Simulation summary

Within harmonic transition-state theory on RPBE//rev-vdW-DF2, the reaction Mo(CH2CHCH2)4* → Mo(CH2CHCH2)3(CH2CHCH)* + H* on Mo(110) precovered with 2.9 CH2CHCH2 per nm² (1.75 nm² cell) (remark: the layer rearranges into a higher form than its reference, and a lower one may exist; the search may have missed a lower arrangement of the layer; a lower path may have been missed; may be too fast, as any rise to the separated fragments isn't counted; the reactant is unbound in this method, so this means little) is found to have a log₁₀ of the forward rate constant k$_f$ (s⁻¹) at 200 °C of 6.2, a log₁₀ of the forward rate constant k$_f$ (s⁻¹) at 300 °C of 7.4 and a log₁₀ of the forward rate constant k$_f$ (s⁻¹) at 400 °C of 8.3.

the reaction (CH3)3CNH2* → CH3C(CH2)(CH3)NH2* + H* on Ru(0001) precovered with 1.9 (Cp) per nm² (1.59 nm² cell) was studied in harmonic transition-state theory on optB88-vdW//rev-vdW-DF2 (remark: the same calculation in rev-vdW-DF2 missed its lab check on clean surfaces' barriers; may be too fast, as any rise to the separated fragments isn't counted), where its log₁₀ of the forward rate constant k$_f$ (s⁻¹) at 200 °C equals 5.3, its log₁₀ of the forward rate constant k$_f$ (s⁻¹) at 300 °C equals 6.5 and its log₁₀ of the forward rate constant k$_f$ (s⁻¹) at 400 °C equals 7.3.

the surface reaction CH$_3$CCH_ads → CH$_2$CCH_ads + H_ads on RuAl(110), Al/Ru termination was studied in harmonic transition-state theory on RPBE//rev-vdW-DF2, where its log₁₀ of the forward rate constant k$_f$ (s⁻¹) at 200 °C equals 4.3, its log₁₀ of the forward rate constant k$_f$ (s⁻¹) at 300 °C equals 5.8, its log₁₀ of the forward rate constant k$_f$ (s⁻¹) at 400 °C equals 6.9, its log10 of the reverse rate constant in s⁻¹ at 300 °C, per site at unit coverages equals 8.2 and its log₁₀ of the surface reaction probability per collision from the gas phase at 300 °C equals 0.0.

the reaction CHCHCHCHC* → CHCHC* + C2H2* on Si/Ti-terminated C54-TiSi2(131) (axes a < b < c) was studied in harmonic transition-state theory on RPBE//rev-vdW-DF2 (remark: the barrier may be too low, as DFT didn't follow the whole path), where its log₁₀ of the forward rate constant k$_f$ (s⁻¹) at 200 °C equals 0.0, its log₁₀ of the forward rate constant k$_f$ (s⁻¹) at 300 °C equals 2.3, its log₁₀ of the forward rate constant k$_f$ (s⁻¹) at 400 °C equals 3.9 and its log10 of the reverse rate constant in s⁻¹ at 300 °C, per site at unit coverages equals 0.2.

Within harmonic transition-state theory on rev-vdW-DF2, the reaction Rh(Me-amd)(CO)2* → Rh(CO)2* + Me-amd* on Rh(111) (Me-amd: N,N'-dimethylacetamidinate) (remark: this method missed its lab check on barriers; a ligand is bound by another atom than usual) is found to have a log₁₀ of the forward rate constant k$_f$ (s⁻¹) at 200 °C of 9.7, a log₁₀ of the forward rate constant k$_f$ (s⁻¹) at 300 °C of 10.1, a log₁₀ of the forward rate constant k$_f$ (s⁻¹) at 400 °C of 10.5 and a log10 of the reverse rate constant in s⁻¹ at 300 °C, per site at unit coverages of 9.1.

the reaction SiFCH3* → SiCH3* + F* on Ni/Si-terminated NiSi(010) (axes b < a < c) was studied in harmonic transition-state theory on rev-vdW-DF2 (remark: this method missed its lab check on barriers), where its log₁₀ of the forward rate constant k$_f$ (s⁻¹) at 200 °C equals 10.0, its log₁₀ of the forward rate constant k$_f$ (s⁻¹) at 300 °C equals 10.4, its log₁₀ of the forward rate constant k$_f$ (s⁻¹) at 400 °C equals 10.7 and its log10 of the reverse rate constant in s⁻¹ at 300 °C, per site at unit coverages equals 6.8.

the reaction Hf(CH3NCH2)(N(CH3)2)2(Cp)* → Hf(N(CH3)2)2(Cp)* + CH3NCH2* on Si-terminated HfSi(210) (axes b < c < a) was studied in harmonic transition-state theory on rev-vdW-DF2 (remark: this method missed its lab check on barriers; no saddle was found on the path), where its log₁₀ of the forward rate constant k$_f$ (s⁻¹) at 200 °C equals 10.9, its log₁₀ of the forward rate constant k$_f$ (s⁻¹) at 300 °C equals 11.5, its log₁₀ of the forward rate constant k$_f$ (s⁻¹) at 400 °C equals 12.0 and its log10 of the reverse rate constant in s⁻¹ at 300 °C, per site at unit coverages equals 3.3.

Within harmonic transition-state theory on optB88-vdW//rev-vdW-DF2, the reaction Al(N(CH3)2)(MeCp)* → Al(N(CH3)2)* + (MeCp)* on Al-terminated D023-ZrAl3(110) (remark: the same calculation in rev-vdW-DF2 missed its lab check on barriers) is found to have a log₁₀ of the forward rate constant k$_f$ (s⁻¹) at 200 °C of 6.4, a log₁₀ of the forward rate constant k$_f$ (s⁻¹) at 300 °C of 7.5, a log₁₀ of the forward rate constant k$_f$ (s⁻¹) at 400 °C of 8.3 and a log10 of the reverse rate constant in s⁻¹ at 300 °C, per site at unit coverages of 11.0.

Within harmonic transition-state theory on rev-vdW-DF2, the reaction Si2H6* + F* → SiH3SiH2* + HF* on Si-terminated MnP-type RhSi(011) (axes b < a < c) precovered with 10.1 F per nm² (1.58 nm² cell) (remark: this method missed its lab check on clean surfaces' barriers; the surface itself rearranges; an adsorbed state may be short-lived; the layer has a lower arrangement that the search missed; the barrier may be too high, as the path starts above the reactants' lowest state; the layer rearranges into a lower form than its reference; may include a further rebuilding of the surface; a lower path, on which other bonds change too, may exist) is found to have a log10 of the site-normalized forward rate constant in s⁻¹ at unit coverages, 200 °C of -17.5, a log10 of the site-normalized forward rate constant in s⁻¹ at unit coverages, 300 °C of -12.1 and a log10 of the site-normalized forward rate constant in s⁻¹ at unit coverages, 400 °C of -8.3.

the reaction W(CH3)6* + H* → W(CH3)5* + CH4* on Si-terminated tetragonal WSi2(112) precovered with 7.2 H per nm² (1.24 nm² cell) was studied in harmonic transition-state theory on rev-vdW-DF2 (remark: this method missed its lab check on clean surfaces' barriers; the layer rearranges into a higher form than its reference, and a lower one may exist; may be too fast, as any rise to the separated fragments isn't counted), where its log10 of the site-normalized forward rate constant in s⁻¹ at unit coverages, 200 °C equals 7.7, its log10 of the site-normalized forward rate constant in s⁻¹ at unit coverages, 300 °C equals 8.5 and its log10 of the site-normalized forward rate constant in s⁻¹ at unit coverages, 400 °C equals 9.1.

Within harmonic transition-state theory on r2SCAN+rVV10//rev-vdW-DF2, the reaction Co(tmeda)(C2H4)* → Co(tmeda)* + C2H4* on Co(0001) (tmeda: tetramethylethylenediamine) (remark: the same calculation in rev-vdW-DF2 missed its lab check on barriers; its magnetic state may differ from rev-vdW-DF2's) is found to have a log₁₀ of the forward rate constant k$_f$ (s⁻¹) at 200 °C of 13.0, a log₁₀ of the forward rate constant k$_f$ (s⁻¹) at 300 °C of 13.1, a log₁₀ of the forward rate constant k$_f$ (s⁻¹) at 400 °C of 13.0 and a log10 of the reverse rate constant in s⁻¹ at 300 °C, per site at unit coverages of 6.9.

Within harmonic transition-state theory on optB88-vdW//rev-vdW-DF2, the reaction Al(N(CH3)2)I2* → Al(N(CH3)2)I* + I* on Al/Cu-terminated θ-CuAl2(101) (remark: the same calculation in rev-vdW-DF2 missed its lab check on barriers) is found to have a log₁₀ of the forward rate constant k$_f$ (s⁻¹) at 200 °C of 10.8, a log₁₀ of the forward rate constant k$_f$ (s⁻¹) at 300 °C of 11.2, a log₁₀ of the forward rate constant k$_f$ (s⁻¹) at 400 °C of 11.4, a log10 of the reverse rate constant in s⁻¹ at 300 °C, per site at unit coverages of 11.7 and a log₁₀ of the surface reaction probability per collision from the gas phase at 300 °C of 0.0.

Within harmonic transition-state theory on RPBE//rev-vdW-DF2, the reaction Si3H8* → SiH3SiH2* + SiH3* on Si-terminated Mo3Si(110) precovered with 17.0 O per nm² (1.35 nm² cell) (remark: the surface itself rearranges; the layer rearranges into a lower form than its reference; an adsorbed state may be short-lived; it may split as it lands; the layer has a lower arrangement that the search missed; the program warned about an electronic state; counts from the reactant's rearranged layer; the top may be too high, as its layer is in a higher form than the reactant's; the search may have missed a lower arrangement of the layer; may include a further rebuilding of the surface; no saddle, and the path may rise further; the reactant is unbound in this method, so this means little) is found to have a log₁₀ of the forward rate constant k$_f$ (s⁻¹) at 200 °C of -20.6, a log₁₀ of the forward rate constant k$_f$ (s⁻¹) at 300 °C of -14.5 and a log₁₀ of the forward rate constant k$_f$ (s⁻¹) at 400 °C of -10.2.

CH$_3$N(CH)NH$_2$(a) → CH$_3$NCH(a) + NH$_2$(a) on the tungsten (110) surface was studied in harmonic transition-state theory on rev-vdW-DF2 (remark: this method missed its lab check on barriers), where its log₁₀ of the forward rate constant k$_f$ (s⁻¹) at 200 °C equals 10.8, its log₁₀ of the forward rate constant k$_f$ (s⁻¹) at 300 °C equals 11.3, its log₁₀ of the forward rate constant k$_f$ (s⁻¹) at 400 °C equals 11.6 and its log10 of the reverse rate constant in s⁻¹ at 300 °C, per site at unit coverages equals -11.4.

Within harmonic transition-state theory on optB88-vdW//rev-vdW-DF2, the reaction SiH3CH3* → CH3* + SiH3* on Ni-terminated δ-Ni2Si(100) (axes b < a < c) precovered with 5.7 Cl per nm² (1.05 nm² cell) (remark: the same calculation in rev-vdW-DF2 missed its lab check on clean surfaces' barriers; the layer rearranges into a higher form than its reference, and a lower one may exist; the barrier may be too low, as DFT didn't follow the whole path) is found to have a log₁₀ of the forward rate constant k$_f$ (s⁻¹) at 200 °C of -1.9, a log₁₀ of the forward rate constant k$_f$ (s⁻¹) at 300 °C of 0.5, a log₁₀ of the forward rate constant k$_f$ (s⁻¹) at 400 °C of 2.2, a log10 of the reverse rate constant in s⁻¹ at 300 °C, per site at unit coverages of 2.8 and a log10 of the reactive sticking probability at 300 °C, assuming no blocking by the layer of -4.1.

the splitting of surface-bound Si$_3$H$_8$ into adsorbed SiH$_3$SiHSiH$_3$ and one hydrogen adatom on the silicon-terminated (10$\bar{1}$2) face of NbSi$_2$ precovered with 6.5 bromine atoms per square nanometer (surface cell area 1.53 nm²) was studied in harmonic transition-state theory on rev-vdW-DF2 (remark: this method missed its lab check on clean surfaces' barriers; the surface itself rearranges; an adsorbed state may be short-lived; the layer rearranges into a higher form than its reference, and a lower one may exist; the barrier may be far too high, as the top wasn't joined to the reactant; getting through the layer probably has a higher barrier; no saddle, as the path falls straight to the products), where its log₁₀ of the forward rate constant k$_f$ (s⁻¹) at 200 °C equals 1.2, its log₁₀ of the forward rate constant k$_f$ (s⁻¹) at 300 °C equals 2.8 and its log₁₀ of the forward rate constant k$_f$ (s⁻¹) at 400 °C equals 3.9.